Simulation summary

crystal & system & theory & closest C-Ru approach [Å] & Q$_{Bader}$ of solute C [e] & atomic volume of the C solute (Voronoi) [Å³] \\
\hline
C interstitial at the asymmetric 86° (8 $\bar{9}$ 1 5)/(4 $\bar{3}$ $\bar{1}$ $\bar{1}$5) grain boundary in hcp Ru & site ranked 3 of 84 from the most stable by a learned potential, 0.97 solute atoms per nm² & r2SCAN meta-GGA & 2.07 & -0.82 & 9.9 \\